DFT results

With PBEsol, we obtain for the (1 0 0) facet of tetragonal VGa$_3$ (No. 139) (film thickness 9.2 Å) a surface energy of 1.6 J m-2.
Calculations on the (1 0 1) facet of tetragonal Au$_5$Sn$_4$ (No. 87) (film thickness 11.3 Å) with PBEsol yield a vacuum work function of 4.5 eV.
Calculations on a neutral Al vacancy (next to 10 Al and 2 Ti) in TiAl7 (Fm-3m) (32-atom cell, Ti-rich) with LDA (remark: doubtful: it includes the strain energy of another functional's geometry) yield an E$_f$ of 0.8 eV.
Calculations on the (1 0 0) facet of orthorhombic NbCoAl (No. 62) (film thickness 6.0 Å) with r2SCAN+rVV10 yield a surface energy of 2.8 J m-2.
With rev-vdW-DF2, we obtain for the Cl$_{\mathrm{i}}$[0] defect in hexagonal ordered TiCl$_{1.5}$Br$_{1.5}$ (No. 189) (24 atoms per supercell, pure elements as reference) an E$_f$ of 0.0 eV.
Calculations on rhombohedral CaTlSCl (No. 160) with r2SCAN+rVV10 (remark: without LO-TO splitting) yield a top zone-centre optical mode of 265 cm⁻¹.
With MACE-MPA-0+D3(BJ) (machine-learned potential), we obtain for the V$_{\mathrm{Pt}}$[0] defect in trigonal Zr$_2$PtS$_6$ (No. 164) (36 atoms per supercell, pure elements as reference) an E$_f$ of 3.7 eV.
With HSE06, we obtain for the V$_{\mathrm{Si}}$[0] defect (site 4 of 7) in orthorhombic Si$_{13}$C (No. 44) (C-rich environment, 28 atoms per supercell) (remark: doubtful: it includes the strain energy of another functional's geometry) an E$_f$ of 3.9 eV.
Calculations on the V$_{\mathrm{Pd}}$[0] defect in cubic HfRhPdSn (No. 216) (calculated in a cell of 32 atoms) with PBEsol yield an average DOS within approximately ±0.4 eV of the Fermi level of 0.606 states/eV per atom.
Calculations on Ga substituting for Al in UCoAl (P-62m) (1 in 9) with LDA yield an average DOS within approximately ±0.4 eV of the Fermi level of 1.692 states/eV per atom, a spin polarization P close to the Fermi level of 28.34 %, a total spin moment m$_s$ of the cell of 7.512 μB and a maximum spin magnetic moment on a single atom of 0.824 μB.
With PBEsol, we obtain for the (10$\bar{1}$0) facet of hexagonal Zr$_2$V$_3$Ru (No. 194) (film thickness 9.0 Å) an average DOS within approximately ±0.2 eV of the Fermi level of 1.318 states/eV per atom.
With r2SCAN, we obtain for Lu substituting for Zr in L12 ZrAl3 (Pm-3m) (1 in 8) a lattice parameter along the a axis of 4.092 Å, a mean dopant–neighbour distance over the 12 closest atoms of 2.904 Å and a volume change per atom of 0.694 %.
With PET-OMat-S (machine-learned potential), we obtain for the (1 1 0) facet of tetragonal Ir$_3$Co$_4$Pt (No. 99) (film thickness 5.6 Å) a surface energy of 2.5 J m-2.
With HISS, we obtain for S substituting for O (site 4 of 6) in In2CrMnO6 (P1) (1 in 18) a theoretical largest gap near E$_F$ of 3.020 eV, a theoretical ε(lowest unoccupied) − ε(highest occupied) of 3.020 eV, a total spin moment m$_s$ of the cell of 21 μB and a maximum spin magnetic moment on a single atom of 3.528 μB.
Calculations on the Fe$_{\mathrm{Ta}}$ defect in M-type lutetium tantalate (on 1 of 4 sublattice sites) with PBEsol+SOC yield a total spin moment m$_s$ of the cell of 2.997 μB, a maximum spin magnetic moment on a single atom of 2.167 μB and a largest absolute orbital contribution to an atom's magnetic moment of 0.016 μB.
With PET-OMat-S (machine-learned potential), we obtain for Re substituting for Mn in MnFePtNi5 (Pmmm) (1 in 4) a ΔE$_{sub}$ of 0.9 eV.
With PBEsol, we obtain for the (1 0 1) facet of tetragonal Ti$_5$AlSn$_2$ (No. 140) (film thickness 11.5 Å) a surface energy of 1.9 J m-2.
Calculations on the V$_{\mathrm{Ni}}$[0] defect (next to 6 Cu, 2 Ni and 4 Sn) in orthorhombic Ni$_3$Cu$_3$Sn$_2$ (No. 47) (calculated in a cell of 32 atoms) with v2-sregTM yield an average DOS within approximately ±0.4 eV of the Fermi level of 0.502 states/eV per atom.
Calculations on Pd3Al (P4/mbm) with PET-OMat-S (machine-learned potential) yield a V/N of 15 A^3/atom.
Calculations on the Ca$_{\mathrm{Ti}}$ defect in monoclinic ordered Zr$_{0.5}$Ti$_{0.5}$Te$_2$ (No. 10) (on 1 of 4 sublattice sites) with rVV10 yield an average DOS within approximately ±0.4 eV of the Fermi level of 0.370 states/eV per atom.
Calculations on BaO3 (Aea2) with PBEsol yield an ε$_∞$ (isotropic average) of 3.264 and an isotropically averaged refractive index n(λ → ∞) of 1.806.
With LDA, we obtain for the V$_{\mathrm{O}}$[0] defect (next to 1 In and 2 Sc) in orthorhombic Sc$_2$IrInO$_8$ (No. 65) (calculated in a cell of 24 atoms) an average DOS within approximately ±0.4 eV of the Fermi level of 0.452 states/eV per atom.
With r2SCAN, we obtain for the (0 0 1) facet of monoclinic PtPd$_6$Au$_2$ (No. 12) (film thickness 15.8 Å) a surface energy of 1.6 J m-2.
Calculations on the (11$\bar{2}$0) facet of rhombohedral Rb$_4$PtAs$_2$ (No. 166) (film thickness 14.5 Å) with r2SCAN yield an average distance from each atom to its closest neighbor of 2.975 Å, a distance between the top and bottom atomic planes of the slab of 11.77 Å and a shortest interatomic contact of 2.322 Å.
With rVV10, we obtain for the Bi$_{\mathrm{Sn}}$ defect (site 2 of 3) in trigonal Sn$_3$PtS$_3$Se$_5$ (No. 156) (on 1 of 9 sublattice sites) a theoretical ε(lowest unoccupied) − ε(highest occupied) of 0.000 eV.
Calculations on the N$_{\mathrm{i}}$[0] defect in tetragonal Cr$_8$Rh (No. 139) (Rh-rich environment, 27 atoms per supercell) with MACE-MPA-0 (machine-learned potential) yield an E$_f$ of -0.5 eV.
With HSE06, we obtain for the (11-20) surface of Hf2N2Se (P63/mmc) (3.6 Å film) an E$_{vac}$ − E$_{CBM}$ of 4.1 eV.
With r2SCAN, we obtain for the Be$_{\mathrm{Al}}$ defect (next to 4 As) in orthorhombic Al$_3$As$_2$Sb (No. 31) (on 1 of 12 sublattice sites) (remark: doubtful) a ΔE$_{sub}$ of 1.3 eV.
With r2SCAN, we obtain for the Zn$_{\mathrm{Cu}}$[0] defect in Zn-kapellasite (H$_6$Cu$_3$ZnO$_6$Cl$_2$) (calculated in a cell of 36 atoms) a theoretical largest gap near E$_F$ of 1.132 eV and a theoretical ε(lowest unoccupied) − ε(highest occupied) of 1.125 eV.
With LDA, we obtain for the (1 0 0) facet of tetragonal Zr$_2$N$_2$O (No. 139) (film thickness 12.0 Å) (remark: doubtful: it includes the strain energy of another functional's geometry) a surface energy of 1.2 J m-2.
With r2SCAN, we obtain for the Li$_{\mathrm{Mg}}$ defect in rhombohedral MgSc$_2$Au$_4$Al (No. 166) (on 1 of 4 sublattice sites) an average DOS within approximately ±0.4 eV of the Fermi level of 0.430 states/eV per atom.
Calculations on the Ge$_{\mathrm{As}}$ defect (site 1 of 2) in orthorhombic ordered AlP$_{0.5}$As$_{0.5}$ (No. 21) (on 1 of 12 sublattice sites) with r2SCAN yield a lattice parameter along the a axis of 5.608 Å, a unit-cell edge length b of 16.70 Å, a c lattice constant of 5.569 Å, a mean dopant–neighbour distance over the 4 closest atoms of 2.449 Å and a volume change per atom of 0.248 %.